Compound, Method, Remark, Result
single Pd atom adsorbed on a suspended 2H-MoSe2 monolayer, HSE06, -, favoured charge state q for EF in the middle of the gap 0.00 e; sole stable charge state 0.00 e
"MoS2 (2H, freestanding monolayer, 2% biaxial tension) with Ta in place of one Mo atom", dielectric-dependent range-separated hybrid r²SCAN, a charge is only barely stable, favoured charge state q for EF in the middle of the gap -1 e; highest thermodynamically stable charge state 1 e; lower limit of the stable charge-state range -1 e